Calculated properties

| Formula | Space group | Functional | Remark | Result |
|---|---|---|---|---|
| CeUO4 (cerium uranium oxide) | R-3m, #166 | HSE06 hybrid DFT | - | calculated Eg 1.58 eV |
| Rb3OsO5 (rubidium osmium oxide) | Cmcm, #63 | r2SCAN meta-GGA | - | electron effective mass m* 2.90 mₑ |
| Mg4Au2Zn intermetallic | R-3m, #166 | r2SCAN meta-GGA | metallic, and in good metals electrons carry most of the heat | bulk-to-shear modulus ratio 2.49; longitudinal elastic wave velocity (vl) 3.91 km/s; transverse elastic wave velocity vt 2.00 km/s; mean sound velocity vm 2.24 km/s; T_Debye 250 K; theoretical minimum κL 0.62 W/mK |
| C13H12ClCuN9S | Cmc21, #36 | HSE06 hybrid DFT | - | calculated Eg 3.09 eV |
| Na2Ag2US4 (sodium silver uranium sulfide) | C2/m, #12 | r2SCAN meta-GGA | - | ⟨V_Bader⟩(Na) 10.3 Å3; ⟨V_Bader⟩(Ag) 20.4 Å3; ⟨V_Bader⟩(U) 19.4 Å3; ⟨V_Bader⟩(S) 30.2 Å3 |
| Rb4Ce3USe8 (rubidium cerium uranium selenide) | R-3m, #166 | r2SCAN+rVV10 | - | μ_0M_s 0.13 T |
| NbPdSi | Pnma | r2SCAN meta-GGA | - | occupation n_4d per Nb atom 4.3; Nb 4d-band center vs. EF (occupied states) -2.55 eV; occupation n_4d per Pd atom 9.2; Pd 4d-band center vs. EF (occupied states) -4.44 eV; occupation n_3p per Si atom 2.9; Si 3p-band center vs. EF (occupied states) -4.06 eV |
| InSnBr3 (indium tin bromide) | R-3, #148 | r2SCAN+rVV10 | - | mean atomic volume 34.3 Å³/atom |